Calculated properties

monoclinic K3VO4·7H2O in P21; DFT (r2SCAN); mean Bader charge on potassium atoms 0.89 e; mean Bader charge on vanadium atoms 2.24 e; mean Bader charge on oxygen atoms -1.24 e; mean Bader charge on hydrogen atoms 0.62 e
trigonal AgO6RuTe in P-31c; DFT (r2SCAN); mean Bader charge on silver atoms 0.90 e; mean Bader charge on ruthenium atoms 2.08 e; mean Bader charge on tellurium atoms 3.32 e; mean Bader charge on oxygen atoms -1.05 e